First-principles data

B segregated at the Σ9 (221)[1-10] symmetric tilt grain boundary in bcc W, most favorable interstitial site, 1 solute per 0.90 nm² of boundary by r2SCAN (remark: this method missed its lab check) => E_seg vs. interstitial solute in bulk W (E_seg < 0: segregation favored) -3.42 eV